First-principles data

formula, case, method, shortest bond length from La to the ligand's sulfuryl O [Å], longest bond length from La to the ligand's sulfuryl O [Å], shortest La–O(water) distance [Å], max. lanthanum–water bond length r(La–O_w) [Å]
[La(SO4)2(H2O)7]- in aqueous media, "capped square antiprismatic, singlet, ligand bound by 2 sulfuryl O; ligand, in any protonation state: sulfate", B3LYP-D4/C-PCM with no outer waters, 2.528, 2.553, 2.647, 2.699